Computed values

the gas-phase reaction [GaMe3]2 → 2 GaMe3; ωB97M(2)//PBE0-D3(BJ); dissociation enthalpy at 298 K: 24.3 kJ/mol
gas-phase reaction [Ga(OH)3]2 → 2 Ga(OH)3; r2SCAN-D4//PBE0-D3(BJ) (remark: not checked against measurements); dissociation enthalpy at 298 K: 181.2 kJ/mol
the gas-phase reaction [GaMe2(OiPr)]2 → 2 GaMe2(OiPr); PBE0-D3(BJ) (remark: not checked against measurements); dissociation enthalpy at 298 K: 186.6 kJ/mol; reaction entropy at 298 K and 1 bar: 228 J/(mol K)
gas-phase reaction [BCl2(OMe)]2 → 2 BCl2(OMe); ωB97M(2)//PBE0-D3(BJ) (remark: not checked against measurements); dissociation enthalpy at 298 K: 38.6 kJ/mol